Computed values

When Al on Ga's site next to Mn on Ga's site in wurtzite GaN [P63mc] (charge 0, spin 2, about Cs symmetry, nucleus: Ga with 4 N at 1.94 to 1.97 Å, 3.15 Å from the atom with the most spin, mean of 2 alike) is calculated with DFT-HSE06, the C_Q(⁶⁹Ga) is 5.09 MHz, the asymmetry parameter η is 0.24, the local spin population from Voronoi analysis is 0.004 electrons, the spin-up minus spin-down s occupation in the atom's PAW sphere is 0.002 electrons and the net p-electron spin within the atom's projector augmented-wave sphere is 0.002 electrons.

When the In–Li complex (In_Ga–Li_Ga) in β-Ga2O3 (charge -1, spin 1/2, on the Ga site with 4 O at a mean 1.84 Å and the Ga site with 6 O at a mean 2.00 Å, about C1 symmetry, nucleus: Ga with 6 O at 1.84 to 2.12 Å, 4.21 Å from the atom with the most spin) is calculated with DFT-HSE06, the C_Q(⁶⁹Ga) is -25.2 MHz, the asymmetry parameter η is 0.63 and the local spin population from Voronoi analysis is 0.000 electrons.